- B5AlP5As (P3m1, #156): DFT (PBEsol) ΔH_f -0.23 eV per atom
- PbIn2O4 (Fd-3m, #227): DFT (PBEsol) lowest q = 0 optical phonon frequency ν_opt (minus sign if imaginary) 85.18 cm^-1